Simulation summary

[PBEsol] MoWSi2C4 (space group P3m1), 30% unlike-species pairs, P3m1 ordering: N(E) within ~0.4 eV of E_F = 0.394 states/eV per atom, energy measured from that of the P3m1 ordering with an unlike-pair fraction of 20% = 61.70 meV/atom
[GW (G₀W₀@PBE)] rutile HfO2 (space group P42/mnm), biaxially strained by -3% in the (001) plane: calculated band gap = 5.46 eV [measured: HfO2 (phase not stated): band gap = 6.0 eV (gate dielectric)]